DFT results

Compound & Symmetry & Functional & Remark & E_form [eV per atom] \\
\hline
Ni2Mn & P-3m1 & LDA & not the ground state & 0.13 \\
orthorhombic W₃MoO₁₂ & Pmmm & vdW-DF & - & -2.30 \\